DFT results

* bare Ru(0001), Cl atom (bonded to 3 Ru of the surface; one of 3 alike) of reacted MoOCl4 (split into ClMoO (on Ru) and 3 × Cl (on Ru)), coverage 0.99 per nm²: r²SCAN ΔSCF on r²SCAN+rVV10 geometries (remark: its lab check passed, but had no case like this; other products may be lower) core-level Cl 2p3/2 binding energy (from the Fermi level, calibrated to one measured line) 198.83 eV
* reaction MoF₆* + Si* → MoF₅* + SiF* on the Mo(110) surface: harmonic transition-state theory on r²SCAN+rVV10//rev-vdW-DF2 (remark: the same calculation in rev-vdW-DF2 missed its lab check on barriers; only an estimate, as no saddle converged; further bonds break past the saddle) log10 of the backward rate constant in s⁻¹ (300 °C, per site at unit coverages) -9.8
* diamond cubic Si (Fd-3m), Tc on Si's site, charge +1, spin 1, about Td symmetry, nucleus: Si with 3 Si at 2.36 Å and 1 Tc at 2.42 Å, 2.42 Å from the atom with the most spin, mean of 4 alike: DD-PBE0 on HSE06 geometries (remark: not fully relaxed) net spin on the atom (in its Voronoi cell) -0.006 electrons
* Ge dangling bond (Ge_3≡Ge•) with added F near the Al₂O₃/Ge(001) interface, 0.3 Å into the germanium from its upper (001) interface with Al₂O₃ (interface 1): r2SCAN meta-GGA (remark: one site in one model; shallow levels aren't counted; a lower structure may be missing; the passivant also bonds to other atoms; includes a wider rearrangement of the stack) stable charge across the gap of Ge 0.00 e